transition-state theory on r²SCAN+rVV10 run on bare Cu(111) surface, reaction CoCp(CO)2 → Co(C5H5)(CO)* + CO* (CoCp(CO)2 = dicarbonyl(cyclopentadienyl)cobalt) at a full inhibitor layer of acetylacetone (enol) (bound by Hacac → C5H7O2* + ½ H2; 2.7 per nm²), 1.48 nm² cell, gas at 10 Pa (remark: not checked against measurements; a higher saddle may lie on the way; the inhibitors move aside, over an unknown barrier; the product can fall back, so it assumes a further step that takes 1 s; with estimated vibrations) finished: log10(r_net / s⁻¹) per site at 150 °C, competing reactions neglected = -2.5, log10(r_net / s⁻¹) per site at 250 °C, competing reactions neglected = -4.5, log10(r_net / s⁻¹) per site at 350 °C, competing reactions neglected = -5.9
transition-state theory on rev-vdW-DF2//r²SCAN+rVV10 run on bare TiN(100), reaction [C5H7N2]* + Ru(tmm)(CO)3 → [C5H7N2]Ru(tmm)(CO)2* + CO (Ru(tmm)(CO)3 = tricarbonyl(trimethylenemethane)ruthenium) at a full inhibitor layer of 1,3-dimethylimidazol-2-ylidene (bound by IMe → C5H7N2* + ½ H2; 3.4 per nm²), less one molecule per cell,, 1.78 nm² cell, gas at 10 Pa (remark: not checked against measurements; from a constrained structure, not a true saddle; the final products' energy is unknown; with estimated vibrations) finished: log10(r_net / s⁻¹) per site at 150 °C, competing reactions neglected = -40.2, log10(r_net / s⁻¹) per site at 250 °C, competing reactions neglected = -32.9, log10(r_net / s⁻¹) per site at 350 °C, competing reactions neglected = -28.0
transition-state theory on rev-vdW-DF2//r²SCAN+rVV10 run on bare W(110), reaction C6H9* + H2 → BuCCH + H* at a full inhibitor layer of 1-hexyne (bound by BuCCH → C6H9* + ½ H2; 5.4 per nm²), 1.48 nm² cell, gas at 10 Pa (remark: r2SCAN+rVV10 missed its lab check on layers' densities and losses; a barrierless path may exist; a higher saddle may lie on the way; a lower path may exist; the loss may only thin the layer; the saddle may be that of another motion) finished: log10(r_net / s⁻¹) per site at 150 °C, competing reactions neglected = -24.9, log10(r_net / s⁻¹) per site at 250 °C, competing reactions neglected = -16.4, log10(r_net / s⁻¹) per site at 350 °C, competing reactions neglected = -11.9, log10(r_net / s⁻¹) per site at 450 °C, competing reactions neglected = -9.0
transition-state theory on r²SCAN+rVV10 run on amorphous HfO2 with 6.7 OH per 100 Å² of surface, reaction O-H* + Mo(NMe2)4 → O-Mo(NMe2)3* + HNMe2 (Mo(NMe2)4 = tetrakis(dimethylamido)molybdenum), 1.19 nm² cell, gas at 10 Pa (remark: this method missed its lab check on sticking probabilities; a spin crossing wasn't calculated; a structure isn't fully relaxed; its electronic state is in doubt; one patch of a glass that a learned potential made; the path was followed in a higher electronic state) finished: log10(r_net / s⁻¹) per site at 150 °C, competing reactions neglected = 4.2, log10(r_net / s⁻¹) per site at 250 °C, competing reactions neglected = 4.1, log10(r_net / s⁻¹) per site at 350 °C, competing reactions neglected = 3.9, log10(r_net / s⁻¹) per site at 450 °C, competing reactions neglected = 2.9
transition-state theory on optB88-vdW//r²SCAN+rVV10 run on bare Ru(10-10) surface, reaction MoCl5 → MoCl4* + Cl*, 0.92 nm² cell, gas at 10 Pa (remark: r2SCAN+rVV10 missed its lab check on sticking probabilities; its electronic state is in doubt; r2SCAN+rVV10's magnetism here may be an artefact) finished: log10(r_net / s⁻¹) per site at 150 °C, competing reactions neglected = 4.2, log10(r_net / s⁻¹) per site at 250 °C, competing reactions neglected = 4.1, log10(r_net / s⁻¹) per site at 350 °C, competing reactions neglected = 4.0, log10(r_net / s⁻¹) per site at 450 °C, competing reactions neglected = 3.9
transition-state theory on optB88-vdW//r²SCAN+rVV10 run on NH2/NH-terminated amorphous Si3N4 (4.3 NH2/nm², 4.3 NH/nm²), reaction N-H* + Hf(NMe2)4 → N-Hf(NMe2)3* + HNMe2 (Hf(NMe2)4 = tetrakis(dimethylamido)hafnium) at a full inhibitor layer of 1,2-ethanedithiol (bound by ethanedithiol + NH2* → C2H5S2* + NH3; 3.4 per nm²), less one molecule per cell,, 1.16 nm² cell, gas at 10 Pa (remark: not checked against measurements; its edge-sharing tetrahedra may be unusually reactive; one patch of a glass that a learned potential made; the reference layer relaxed to a lower form; the slab has a lower form; with estimated vibrations) finished: log10(r_net / s⁻¹) per site at 150 °C, competing reactions neglected = -18.0, log10(r_net / s⁻¹) per site at 250 °C, competing reactions neglected = -15.8, log10(r_net / s⁻¹) per site at 350 °C, competing reactions neglected = -14.4
transition-state theory on optB88-vdW//r²SCAN+rVV10 run on amorphous SiO2 with 4.1 OH per 100 Å² of surface, reaction Mo(CO)6 → Mo(CO)5* + CO at a full inhibitor layer of (dimethylamino)dimethyl(octyl)silane (bound by SiMe2(nOct)(NMe2) + H* → SiC10H23* + C2H7N; 2.8 per nm²), less one molecule per cell,, 1.45 nm² cell, gas at 10 Pa (remark: not checked against measurements; one patch of a glass that a learned potential made; the reference layer relaxed to a lower form; the slab has a lower form; with estimated vibrations) finished: log10(r_net / s⁻¹) per site at 150 °C, competing reactions neglected = -10.9, log10(r_net / s⁻¹) per site at 250 °C, competing reactions neglected = -8.9, log10(r_net / s⁻¹) per site at 350 °C, competing reactions neglected = -7.6
transition-state theory on HSE06-D3(BJ)//r²SCAN+rVV10 run on amorphous Al2O3 with 7.2 OH per 100 Å² of surface, reaction O-H* + Ru(acac)2(CO)2 → O-Ru(acac)(CO)2* + Hacac (Ru(acac)2(CO)2 = bis(acetylacetonato)dicarbonylruthenium), 2.22 nm² cell, gas at 10 Pa (remark: r2SCAN+rVV10 missed its lab check on sticking probabilities; one patch of a glass that a learned potential made; the slab has a lower form) finished: log10(r_net / s⁻¹) per site at 150 °C, competing reactions neglected = -7.7, log10(r_net / s⁻¹) per site at 250 °C, competing reactions neglected = -5.3, log10(r_net / s⁻¹) per site at 350 °C, competing reactions neglected = -4.5, log10(r_net / s⁻¹) per site at 450 °C, competing reactions neglected = -4.2
transition-state theory on optB88-vdW//r²SCAN+rVV10 run on native cobalt oxide, modelled as wurtzite CoO(0001) with 5.7 bridging OH/nm², reaction Ru(tmm)(CO)3 → C7H5O3Ru* + H* (by C-H scission; Ru(tmm)(CO)3 = tricarbonyl(trimethylenemethane)ruthenium) at a full inhibitor layer of ethanol (bound by EtOH + OH* → C2H5O* + H2O; 5.7 per nm²), 1.40 nm² cell, gas at 10 Pa (remark: not checked against measurements; an unconfirmed saddle; the inhibitors move aside, over an unknown barrier; the product can fall back, so it assumes a further step that takes 1 s; this method nearly closes the oxide's gap; with estimated vibrations) finished: log10(r_net / s⁻¹) per site at 150 °C, competing reactions neglected = -42.6, log10(r_net / s⁻¹) per site at 250 °C, competing reactions neglected = -37.1, log10(r_net / s⁻¹) per site at 350 °C, competing reactions neglected = -33.3
transition-state theory on ωB97M-V//r²SCAN+rVV10 run on Si(100)-(2×1), with one OH and one H on each dimer, and every OH on the same side of the row, reaction Ru(dmbd)(CO)3 → Ru(dmbd)(CO)2* + CO (Ru(dmbd)(CO)3 = tricarbonyl(2,3-dimethylbutadiene)ruthenium), 1.18 nm² cell, gas at 10 Pa (remark: r2SCAN+rVV10 missed its lab check on sticking probabilities; with estimated vibrations) finished: log10(r_net / s⁻¹) per site at 150 °C, competing reactions neglected = -12.6, log10(r_net / s⁻¹) per site at 250 °C, competing reactions neglected = -10.4, log10(r_net / s⁻¹) per site at 350 °C, competing reactions neglected = -8.9, log10(r_net / s⁻¹) per site at 450 °C, competing reactions neglected = -7.8